Computed values

compound	symmetry	case	measured	theory	remark	result
monoclinic Bi2Mn2Ca	P21/m	-	-	PBEsol	not the ground state	unit-cell edge length a 7.535 Å; b 4.056 Å; unit cell dimension c 7.732 Å; calculated density 8.029 g/cm³; mean nearest-neighbour (NN) spacing 2.824 Å; cell angle beta (conventional cell) 96.24 °
Sc3Pt2	-	(10-10) film, about 12 Å thick, with Ni for the outermost Pt	-	HSE06	-	WF 3.64 eV
rhombohedral MoSrF6	R-3	-	-	r2SCAN	doubtful: the run may have ended in a false, metastable or unconverged electronic or spin state	mean density of states in a window of roughly ±0.4 eV centred on E_F 0.461 states/eV per atom
rhombohedral Rb4STe	R-3m	-	-	r2SCAN	-	bulk modulus B_0 15 GPa
Fe2PtNi	I4/mmm	Ru substituting for Fe, 1 in 16	-	PBEsol	-	unit-cell edge length a 3.637 Å; unit cell dimension c 7.385 Å; average distance from the dopant site to its 12 nearest neighbors 2.595 Å; change in cell volume per atom 0.742 %
Ag2TlAsS4	I222	(001) surface, 12.1 Å film	-	r2SCAN	-	ionization potential 5.43 eV
rhombohedral Bi8AuNi3(0001) surface	R-3	3.7 Å film	-	PBEsol	doubtful	mean density of states in a window of roughly ±0.2 eV centred on E_F 0.515 states/eV per atom
orthorhombic Bi2MgBa2	Cmc21	-	-	r2SCAN	-	mean atomic volume 40.6 Å³/atom
cadmium germanium phosphide chalcopyrite	-	-	Debye temperature 340 K (chalcopyrite, calorimetric, 0 K value, low-temperature specific heat)	r2SCAN	-	c44 52.93 GPa; ν_VRH 0.276; longitudinal acoustic velocity (polycrystalline average) 5.268 km s⁻¹; v_t (polycrystal) 2.932 km s⁻¹; θ_D^el 344.4 K
hexagonal SnTi3	-	-	-	rMS-RPBEl	-	mean density of states in a window of roughly ±0.4 eV centred on E_F 1.146 states/eV per atom
tetragonal Hg2GePbP4	I-4	-	-	r2SCAN	-	formation enthalpy 0.09 eV/atom
cubic CuRh2Zr	Fm-3m	nickel-on-copper substitution (Ni_Cu), 1 in 8	-	PBEsol	-	substitution energy 0.42 eV